Compound; Space group; Case; Method; Bond length H-Ge (at the defect) [Å]
wurtzite AlN; P63mc; Ge on Al's site next to interstitial H, charge 0, Cs symmetry; PBEsol at r2SCAN's lattice; 1.723